CdZn5O6 (P3m1), neutral zinc self-interstitial, 36-atom cell, from the pure elements | optB88-vdW (remark: doubtful: it includes the strain energy of another functional's geometry) | formation energy: 1.0 eV
ordered GeS0.5Te0.5 (Pm), neutral germanium self-interstitial, 32-atom cell, from the pure elements | r2SCAN+SOC (remark: doubtful: it includes the strain energy of another functional's geometry) | formation energy: 1.4 eV
TaNb3Se8 (P3m1), neutral Se interstitial, 36-atom cell, from the pure elements | optB88-vdW (remark: doubtful: it includes the strain energy of another functional's geometry) | formation energy: 2.4 eV
ordered Ge0.25Si0.75O2 (P2/m), neutral silicon vacancy defect (site 2 of 2), 48-atom cell, from the pure elements | DFT-PBEsol | formation energy: 14.3 eV
ordered Sn0.25Ge0.75 (Fmm2), neutral tin-on-germanium antisite (next to 2 Ge and 2 Sn), 32-atom cell, Sn-rich | DFT-PBE (remark: doubtful: it includes the strain energy of another functional's geometry) | formation energy: 0.6 eV
LaNiSi (I4_1md), neutral nickel self-interstitial, 30-atom cell, from the pure elements | DFT (LDA) | formation energy: -0.1 eV
zirconium nitride (I4/mmm), neutral nitrogen vacancy defect, under -3% of biaxial strain in the (001) plane, 32-atom cell, Zr-rich | SevenNet-0 (machine-learned potential) | formation energy: -0.6 eV
Sn2GeSiO8 (Pm), neutral tin-on-germanium antisite, 48-atom cell, from the pure elements | DFT-PBEsol | formation energy: 0.1 eV